Simulation summary

When YMnSiN (space group P4/nmm) is calculated with vdW-DF2, the electronic density of states near the Fermi level (within about 0.2 eV) is 0.483 states/eV per atom, the spin polarization P close to the Fermi level is 48.98 % and the largest atomic spin magnetic moment is 1.253 μB.
When the (100) surface plane of CuBa2O3 (space group Immm, orthorhombic) (film 3.8 angstroms in thickness) is calculated with r2SCAN+rVV10 (remark: doubtful), the electronic density of states near the Fermi level (within about 0.2 eV) is 0.298 states/eV per atom.
We ran DFT-HSE06 on NiPd2Si4 (space group C2/m, monoclinic) and found that its electronic density of states near the Fermi level (within about 0.4 eV) is 0.281 states/eV per atom.
When a neutral In vacancy (site 5 of 7) in GaIn7P7Sb (space group Cm, monoclinic) (32 atoms/cell) is calculated with DFT-PBEsol (remark: doubtful: the moment doesn't fit the electron count, so bands are partly filled on this k-mesh), the net spin magnetisation per cell is 0.594 μB and the largest atomic spin magnetic moment is 0.099 μB.
When the (11-20) surface of HgZnSeTe (space group P3m1) (6.4 Å film) is calculated with DFT-PBEsol, the IP is 5.44 eV.
We ran DFT-PBEsol on a Cl substitutional on Te (site 3 of 6) in BiSb3Te6 (space group C2, monoclinic) (1/18 substitution) (remark: doubtful: the cells may differ in a second way, such as a distortion that only some of them made, so their differences needn't come from the stated change) and found that its electronic density of states near the Fermi level (within about 0.4 eV) is 0.535 states/eV per atom.
When P substituting for S (next to 2 S) in NaTlS3 (space group Cm) (1 in 18) is calculated with DFT-HSE06, the calculated maximum gap around the Fermi energy is 1.345 eV, the calculated ε(lowest unoccupied) − ε(highest occupied) is 1.345 eV, the net spin magnetisation per cell is 1 μB and the largest atomic spin magnetic moment is 0.257 μB.
When InZnLa2 (space group P4/mmm, tetragonal) is calculated with DFT-HSE06, the electronic density of states near the Fermi level (within about 0.4 eV) is 0.681 states/eV per atom.
When a Se substitutional on Si (site 3 of 5) in 15R-SiC (1/35 substitution) is calculated with DFT-HSE06, the calculated maximum gap around the Fermi energy is 2.036 eV and the calculated ε(lowest unoccupied) − ε(highest occupied) is 0.297 eV. As measured, undoped SiC (15R, R3m) has a band gap of 3.0 eV (indirect).
We ran BEEF-vdW on the (110) surface plane of Pt3Ba2 (space group Cmce, orthorhombic) (film 7.3 angstroms in thickness) (remark: doubtful: it includes the strain energy of another functional's geometry) and found that its surface energy γ is 0.85 J m⁻².
We ran PET-OMat-S (machine-learned potential) on Se substituting for Te in InTe (space group Fm-3m) (1 in 16) and found that its substitutional energy is -0.16 eV.
We ran DFT-r2SCAN on the neutral Nb self-interstitial in Nb2YBa3O9 (space group P-3m1, trigonal) (30-atom cell, μ_i = μ_i(pure element)) and found that its ΔE_f is 6.21 eV.
We ran DFT-HSE06 on AlZnAu2Mg (space group P3m1, trigonal) and found that its calculated band gap E_g is 0.00 eV.
When InCuPtMg (space group F-43m, cubic) is calculated with DFT-r2SCAN, the electronic density of states near the Fermi level (within about 0.2 eV) is 0.279 states/eV per atom and the Fermi velocity averaged over the Fermi surface is 11.87 10⁵ m/s.
We ran DFT-HSE06 on MnCrTi2O8 (space group Cm, monoclinic) (remark: doubtful) and found that its calculated band gap E_g is 1.49 eV.
When the (100) surface plane of RuMnBaP2 (space group I-4m2, tetragonal) (film 3.9 angstroms in thickness) is calculated with DFT-r2SCAN (remark: doubtful: it includes the strain energy of another functional's geometry), the surface energy γ is 1.18 J m⁻².
We ran DFT-r2SCAN on the (110) surface plane of CdBeSe2 (space group Pmc21, orthorhombic) (film 13.5 angstroms in thickness) and found that its electron affinity is 3.64 eV.
We ran DFT-r2SCAN on a neutral O vacancy in AlCaAsO (space group P63mc, hexagonal) (32 atoms/cell) and found that its mean radial displacement of the defect's first coordination shell (positive outward) is -0.213 Å and its largest host-atom relaxation distance is 0.213 Å.
We ran r2SCAN+D3(BJ) on a Hf substitutional on Zr (site 2 of 3) in Zr3S2Te4 (space group P3m1, trigonal) (1/12 substitution) and found that its lattice constant a is 3.874 Å, its cell parameter along the c axis is 19.47 Å, its average nearest-neighbor distance at the 6-coordinate dopant site is 2.865 Å and its per-atom volume change ΔV/V_0 is 0.007 %.
We ran HSE06+D3(BJ) on a nanosheet of HfSeTe (space group C2/m, monoclinic) (1 ML) and found that its calculated band gap E_g is 0.54 eV.
We ran HISS on the (100) surface plane of ordered GaAs0.6Sb0.4 (space group I-4m2, tetragonal) (film 4.1 angstroms in thickness) and found that its surface energy γ is 0.53 J m⁻².
When a neutral interstitial N atom in GaZn2Sc3 (space group P-3m1, trigonal) (36 atoms/cell) is calculated with DFT-r2SCAN, the electronic density of states near the Fermi level (within about 0.4 eV) is 0.600 states/eV per atom.
When In2Zn2S5 (space group R3m, rhombohedral) is calculated with PBEsol+D3(BJ), the E_f is -0.70 eV/atom.
We ran TASK on Ga4Zn2Y3 (space group C2/m, monoclinic) and found that its electronic density of states near the Fermi level (within about 0.4 eV) is 0.381 states/eV per atom.